Simulation summary

| Crystal | Theory | Remark | Site-to-nucleus distance of the largest interstitial site [Å] |
|---|---|---|---|
| (-201) twin interface in monoclinic HfO₂ | r2SCAN meta-GGA | - | 2.25 |
| Σ41 (338)[1-10] symmetric tilt grain boundary in bcc Ta | r2SCAN meta-GGA | may depend on the cell's size | 2.18 |